Calculated properties

tetragonal Zr4CuNi in #97 by PET-OMat-S (machine-learned potential) → isotropic shear modulus μ (Hill approximation) 16.58 GPa, Hill Young's modulus EH 47.44 GPa, C11 149.8 GPa, C12 110.7 GPa, C13 91.08 GPa, C33 144.3 GPa
trigonal GeSi3C3Sn in #156, -3% uniaxial deformation along [0001], cell otherwise fixed by rMS-RPBEl (remark: doubtful) → strain energy Es 13.99 meV atom⁻¹
orthorhombic copper aluminum sulfide in #43 by HSEsol → strong-absorption onset (α = 10 μm⁻¹) 4.151 eV, R(589 nm) 17.98 %, n(589 nm) 2.473, Im(ñ) at 589 nm 0.000, n(193 nm) 2.273, Im(ñ) at 193 nm 0.988 [measured: CuAlS2 (chalcopyrite, I-42d): refractive index 2.4]
rhombohedral LiFeF6 in #148 by PBEsol → mass per unit volume 2.725 g/cc, mean nearest-neighbor separation 1.806 Å, unit-cell parameter a 8.412 Å, lattice parameter c 5.272 Å, mean distance d_avg of the 12 nearest atoms from the Li site 2.695 Å
W7Co6 in R-3m, +2.4% biaxial strain in the (10-10) plane by EAM (force field) → strain energy Es 17.82 meV atom⁻¹, half-trace of the in-plane stress tensor (compression negative) 8.188 GPa
cubic Pu4As3P in #221, (001)-plane biaxial strain: +1% by optB86b-vdW+SOC → magnetic moment per atom 2.27 μB per atom
tetragonal LiAgSnN2 in #115 by SevenNet-l3i5 (machine-learned potential) → lowest zone-center optical phonon frequency (negative if imaginary) -54.61 cm⁻¹
Pb5SnS3Te3 in P3m1, +2.4% uniaxial strain along [0001] by HSE06 → unit-cell parameter a 4.362 Å, lattice parameter c 22.03 Å, mass per unit volume 7.473 g/cc, mean nearest-neighbor separation 3.036 Å, minimum first-shell distance around Sn 2.882 Å, distance from Sn to its farthest first-shell neighbor 3.237 Å
monoclinic Mg2Pt2Si3 in #12, in the Mg2Ni2Si3 lattice by mBEEF → D(E) averaged from about 0.2 eV below to about 0.2 eV above EF 0.239 states/eV per atom
BiSbSe3 in Cm by MACE-MPA-0 (machine-learned potential) → S-wave velocity of the polycrystalline material 1.216 km/s, Debye temperature from elastic constants 127.3 K
rhombohedral Al6N5As in #146, (0001)-plane biaxial strain: -1% by SevenNet-l3i5 (machine-learned potential) → atomic volume 12.1 Å³/atom
MnNi5Pd2 in I4/mmm by PET-OMat-S (machine-learned potential) → formation energy per atom -0.04 eV/atom
FeCoNi6 in Cmcm, +1% biaxial strain in the (010) plane, other dimensions held by HSE06 → magnetic moment per atom 1.20 μB per atom
cubic TiRuRhIn in #216 by PET-OMat-S (machine-learned potential) → incompressibility 183 GPa
tetragonal CoAl8 in #139 by PBEsol → mass per unit volume 3.393 g/cc, mean nearest-neighbor separation 2.662 Å, unit-cell parameter a 8.339 Å, lattice parameter c 3.868 Å, mean distance d_avg of the 12 nearest atoms from the Al site 2.777 Å
tetragonal Pb4SSeTe2 in #123 by SevenNet-l3i5 (machine-learned potential) (remark: without LO-TO splitting) → highest-frequency Γ mode without LO–TO splitting 135 cm⁻¹